According to DFT-PBEsol, Sn at the W position in BaO4W [C2/c, no. 15] (1/4 substitution) has a substitution energy E_sub of 7.9 eV.
At the PET-OMAD-S (machine-learned potential) level, the (100) surface of CaLa2Pd [Pnma] (11.1 Å film) shows a surface formation energy of 0.6 J/m2.
At the MS1 level, Ag4In4S3Se5 [P1, no. 1] (remark: doubtful: it includes the strain energy of another functional's geometry) shows an energy of mixing ΔE_mix (reference states: AgInS2 and AgInSe2, both in space group Pna21) of 2.913 meV atom⁻¹.
According to PBEsol+DMFT, a (110)-oriented surface of CoIrSiTi [F-43m, no. 216] (6.3 Å thick layer) (remark: not the ground state) has a largest long-lived d-shell local moment in the paramagnetic state of 0.438 μ_B, a largest unscreened (instantaneous) d-shell local moment of 1.562 μ_B and a mass enhancement factor of 1.446.
At the DFT-PBEsol level, Ni at the vanadium position in MgO3V [Cmcm, no. 63] (doped with 16.7% nickel) (remark: doubtful: the moment doesn't fit the electron count, so bands are partly filled on this k-mesh) shows a total spin magnetic moment of the cell of 6.044 μ_B and a largest single-site spin moment (m_max) of 1.612 μ_B.
At the SCAN level, a neutral P-on-Cd antisite defect in CdLi4P2 [R-3m, no. 166] (28-atom supercell) shows a total spin magnetic moment of the cell of 1 μ_B and a largest single-site spin moment (m_max) of 0.171 μ_B.
According to r2SCAN+SOC, a (110)-oriented surface of Rh3W2Zn [P4/mmm, no. 123] (7.8 Å thick layer) has a workfunction of 4.7 eV.
According to DFT (LDA), the (101) surface of WRu5Al4 [P4/mmm] (11.7 Å film) has a theoretical VBM–CBM gap of 0.0 eV.